Computed values

crystal; space group; functional; net spin moment [μB/atom]
BaIr2As2; I4/mmm, #139; r2SCAN+rVV10; 0.00
InTiTaN4; Ima2, #46; r²SCAN; 0.00
HfAl5; P4/mmm, #123; r²SCAN; 0.00
K2MgTa2O7; R-3m, #166; r²SCAN; 0.00
IrAsTe; P213; r²SCAN; 0.00
AgO; Cccm, #66; r2SCAN+rVV10; 0.00
La6TlIn; Fm-3m; r2SCAN+rVV10; 0.23
NaSn2F5; Ccce, #68; r2SCAN+rVV10; 0.00
CaBr2·H2O; Imm2, #44; r2SCAN+rVV10; 0.00
Mg3SiO4F2 norbergite; -; r²SCAN; 0.00
BaMoCoAs2; I-4m2, #119; r²SCAN; 0.00
Hg3B2F7; R-3m, #166; r2SCAN+rVV10; 0.00
La2Al2I; P-6m2; r2SCAN+rVV10; 0.00
Li2Mg3As3; I-4m2, #119; r²SCAN; 0.00
Nb3B3C; Cmcm; r²SCAN; 0.00
Sc2InZrN2; P63/mmc; r²SCAN; 0.00